{"formula": "Ti₃MoC₄(11-20) slab", "sg": "R-3m", "case": "d_slab = 6.1 Å", "xc": "r2SCAN meta-GGA", "calculated bandgap [eV]": 0.00}
{"formula": "Sc₅BiSe₄", "sg": "Immm", "xc": "GGA-PBEsol", "density of states N(E) averaged over approximately EF ± 0.2 eV [states/eV per atom]": 0.548, "GH [GPa]": 41.24, "isotropic Young's modulus in the Voigt–Reuss–Hill (VRH) scheme [GPa]": 106.2, "isotropic Poisson ratio (VRH)": 0.288, "polycrystalline longitudinal elastic wave velocity vl [km s⁻¹]": 4.825, "transverse wave speed cT in a polycrystalline solid [km s⁻¹]": 2.634}
{"formula": "KBiSeTe", "sg": "R3m", "case": "substitutional phosphorus on the selenium site (P_Se), 1 out of 7", "xc": "HSE06 hybrid DFT", "remark": "doubtful: the moment doesn't fit the electron count, so bands are partly filled on this k-mesh", "calculated largest gap near EF [eV]": 1.494, "calculated energy gap between occupied and unoccupied states [eV]": 0.000, "net spin magnetisation per cell [μ_B]": 0.504, "largest atomic spin magnetic moment [μ_B]": 0.153}
{"formula": "Rb2CuTaS4", "sg": "Fddd", "xc": "HSE06 hybrid DFT", "calculated largest gap near EF [eV]": 3.409, "calculated energy gap between occupied and unoccupied states [eV]": 3.409}
{"formula": "NbW₄Mo(010) slab", "sg": "Amm2", "case": "d_slab = 7.9 Å", "xc": "GGA-PBEsol", "work function φ [eV]": 4.17}
{"formula": "lanarkite (Pb₂SO₅)", "xc": "GGA-PBEsol", "enthalpy of formation [eV per atom]": -1.45, "expt.": "formation enthalpy -1157.4 kJ/mol (lanarkite, 298.15 K)"}
{"formula": "Ba2AgCu", "sg": "P-1", "case": "neutral Ag vacancy, 32-atom cell", "xc": "r2SCAN meta-GGA", "density of states N(E) averaged over approximately EF ± 0.4 eV [states/eV per atom]": 0.750}
{"formula": "Ni₂Ag₂Cu₂Al₉", "sg": "P3m1", "xc": "GAM", "density of states N(E) averaged over approximately EF ± 0.4 eV [states/eV per atom]": 0.243}